Calculations on FeGe2Pt (P2_1) with HSE03 (remark: doubtful: the step to a band edge, which was taken from another method's bands, may not hold here) yield a calculated band gap E_g of 0.0 eV.